Mg2In9Bi [P4/mmm]
functional: vdW-DF2
electronic density of states near the Fermi level (within about 0.4 eV): 0.433 states/eV per atom

Mg3Cd3S2Te4 [P1], Se substituting for Te (site 3 of 4), 1 in 12
functional: PET-OMAD-S (machine-learned potential)
ΔE_sub: -0.5 eV

trigonal Zn6RuCa2 (0001) surface [P-3m1], thickness t = 17.4 Å
functional: SG4
electron work function: 3.7 eV

hexagonal Ti2PBi (11-20) surface [P63/mmc], thickness t = 7.3 Å
functional: HSE06
calculated band-gap energy: 0.0 eV

K2Na2OBr2 [I4/mmm]
functional: rSCAN
conduction-band effective mass: 0.39 m_e

SnW2TaS8, neutral S-site vacancy (next to 2 Sn and 1 W) in a sheet, periodic cell with 36 atoms
functional: BLYP
remark: doubtful
electron work function: 5.2 eV

rhombohedral CuZr4C2N [R-3m]
functional: MACE-MPA-0 (machine-learned potential)
bulk modulus B: 159 GPa

monoclinic TlCsI4 [P21/c]
functional: DSH
remark: doubtful
calculated max. energy gap near EF: 3.009 eV

Cu4Mg2Ca, film, in (100) orientation,, thickness t ≈ 13 Å (ordered-cell indices), Ag substitution at the outermost Cu sites
functional: PBEsol
average nearest-neighbour interatomic distance: 2.587 Å
thickness excluding van der Waals radii: 12.51 Å
substituent–host NN distance in the slab: 2.595 Å

orthorhombic In5AgLa6 (010) surface [Cmmm], thickness t = 8.2 Å
functional: optPBE-vdW
electron work function: 3.6 eV

beta-GaSe [P63/mmc], Nb on the Se site, 1 in every 16 substituted
functional: LDA
remark: doubtful
net spin magnetic moment per cell: 0.176 μB
largest single-site spin moment (m_max): 0.086 μB

trigonal TiNaKF6 [P312], neutral O interstitial, periodic cell with 27 atoms
functional: GW (G₀W₀@r²SCAN)
calculated max. energy gap near EF: 7.550 eV
calculated E_gap (HOMO-LUMO): 7.550 eV

tetragonal ordered Ca3Sn0.75Si0.25O [P4/mmm]
functional: HSE06
calculated band-gap energy: 0.4 eV

orthorhombic Nb8Ta [Immm]
functional: PBEsol
unit cell dimension a: 3.270 Å
b: 9.801 Å
unit-cell parameter c: 9.817 Å
calculated density: 9.754 g/cm^3
average nearest-neighbour interatomic distance: 2.826 Å
mean bond length at the Ta site for 8-fold coordination: 2.838 Å

Hf5TiN6 [P-6m2], neutral Ti vacancy, 48-atom cell, from the pure elements
functional: r²SCAN+SOC
remark: doubtful: it includes the strain energy of another functional's geometry
E_form: 4.1 eV

chalcopyrite ZnGeAs2
functional: SOGGA11
Voigt–Reuss–Hill shear modulus: 30.89 GPa
Young's modulus (Voigt–Reuss–Hill average): 80.80 GPa
elastic modulus C11: 97.44 GPa
elastic modulus C12: 55.85 GPa
elastic modulus C13: 56.82 GPa
elastic modulus C33: 96.33 GPa